compound & symmetry & system & theory & random-phase approximation (RPA) energy of atop-bound H minus that at its lowest-energy alternative site [eV] \\
\hline
Pd$_2$MgLi$_2$ & R-3m, No. 166 & (11-20) surface & the study of adsorption in the RPA (on RPBE's orbitals and structures) & 0.41 \\